First-principles data

## AlGaS3 (space group Cc, monoclinic)
r²SCAN+D3(BJ) results
remark: doubtful: it includes the strain energy of another functional's geometry
E_mix (ref. Ga2S3 and Al2S3, both I41md): 2.577 meV per atom

## ordered Al0.5Ga1.5S3 (space group Cm, monoclinic)
DFT (LDA) results
remark: doubtful: it includes the strain energy of another functional's geometry
E_mix (ref. Ga2S3 and Al2S3, both I41md): 1.593 meV per atom